Ca2CdSb2 (space group Cmc21) by HSE06 => calculated bandgap 0.76 eV